[PET-OMat-S (machine-learned potential)] AuIn4(110) surface (space group Ccce), 11.3 Å thick film: surface energy = 0.44 J/m2
[DFT-PBEsol] TlAg2I3 (space group Cmcm), Cl_I (2-fold site), sublattice concentration 1/12: calculated widest gap near the Fermi level = 2.068 eV, calculated gap between filled and empty levels = 2.068 eV
[DFT (LDA)] Sn2Si3C2Ge3 (space group R3m), (11-20) surface, 5.6 Å film: density of states within about 0.2 eV of the Fermi level = 0.304 states/eV per atom
[optB88-vdW] ordered Sn0.5Ge0.5Se2 (space group P2/m), 2D sheet, thickness 1 layer (remark: doubtful: it includes the strain energy of another functional's geometry): formation energy = -0.11 eV/atom
[DFT-PBE] NbVP2 (space group Imm2), (010) surface, 4.9 Å film: work function = 4.58 eV
[DFT (r2SCAN)] MgSiO3 (space group R32), neutral Mg vacancy, 40-atom cell, from the pure elements (remark: doubtful: it includes the strain energy of another functional's geometry): formation energy = 8.47 eV
[DFT (LDA)] scheelite-type RbTcO4(001) surface, 6.5 Å thick film: calculated smallest direct gap = 3.625 eV
[WC] MoCoSi (space group F-43m), Al_Si, 12.5% Al doping (remark: doubtful: the average over energy may be far from the value at the Fermi level itself, and can even change the other way): density of states within about 0.4 eV of the Fermi level = 0.987 states/eV per atom, spin polarisation near the Fermi level = 25.32 %
[DFT (r2SCAN)] rock-salt InSe (space group Fm-3m), (110) surface, 4.2 Å film (remark: doubtful: it includes the strain energy of another functional's geometry): surface energy = 0.33 J/m2
[rev-vdW-DF2] VOCl (space group Pmmn), 2D sheet, thickness 1 layer: cleavage energy = 0.22 J/m2
[DFT-PBEsol] ordered Mg3Sb0.5As1.5 (space group R-3m): bulk modulus = 48 GPa
[LAK] Cu2TlSe2 (space group I4/mmm): density of states within about 0.4 eV of the Fermi level = 0.489 states/eV per atom